Formula & Symmetry & Case & Method & Remark & Result \\
\hline
Ta$_2$Be$_3$ & Cmcm, orthorhombic & - & RPBE & −2.94 eV and −2.39 eV on other faces & RPBE adsorption energy of CO -2.08 eV \\
HfMn2Al5 & I4/mmm & - & r2SCAN meta-GGA & - & magnetization M 0.70 μ_B/atom \\
BaAu2GeSe4 & I222 & - & r²SCAN+rVV10 & - & volume per atom 27.5 Å^3/atom \\
RbErTe$_2$ & R-3m, rhombohedral & - & r²SCAN+rVV10 & - & ρ 5.85 g/cm³; energy above the convex hull of competing phases -152 meV per atom \\
ThNF & R-3m, rhombohedral & - & optB86b-vdW & - & magnetization M 0.00 μ_B/atom \\
ZrSi$_2$O$_6$ & C2/c, monoclinic & (111) slab & r2SCAN meta-GGA & - & surface energy 1.24 J m⁻² \\
Ag$_3$InSb$_2$ & Cmcm, orthorhombic & - & r²SCAN+rVV10 & - & formation energy 0.07 eV/atom \\
HfTi4N6 & C2/m & neutral N vacancy & r2SCAN meta-GGA & - & change in total cell magnetization due to one vacancy 0.00 μB \\
Hf$_2$Ge & I4/mcm, tetragonal & (112) slab & r²SCAN+rVV10 & - & surface energy 2.38 J m⁻² \\
SrTb2Se4 & Pnma & (001) surface & r2SCAN meta-GGA & - & surface energy 0.58 J m⁻² \\
zircon LuVO$_4$ & - & - & derived from a search for surface states (r²SCAN) & - & semilocal E$_g$(surface)/E$_g$(bulk) 88 % \\
Tl$_2$TiO$_3$ & Pnma, orthorhombic & - & the study of doping limits (r²SCAN, against HSE06's band edges) & - & E$_{CBM}$ − E$_{pin}$ for n-type doping 0.16 eV \\
CuGe$_2$As$_3$ & Cc, monoclinic & - & DFT (PBEsol) & - & compression modulus 72 GPa \\
Ag$_2$HgGeTeSe$_3$ & Cm, monoclinic & - & r2SCAN meta-GGA & - & shear modulus 14 GPa; elastic modulus 37 GPa \\
WTe2 & Pmn21 & - & r²SCAN+rVV10 & - & barrier height for layer gliding 3.33 meV Å⁻²; sliding barrier ΔE$_{slide}$ (larger value if there are two inequivalent gaps) 3.33 meV Å⁻² \\
LiSiB & F-43m, cubic & temperature: 300, carriers: electrons, doping: 19 & AMSET in r²SCAN & - & n-type carrier mobility at 300 K computed with AMSET 1287 cm²/(V s); AMSET-predicted Seebeck coefficient α at 300 K for 10¹⁹ cm⁻³ electron doping -255 uV/K; maximum n-type power factor at 300 K (AMSET) 45.4 μW/(cm K²) \\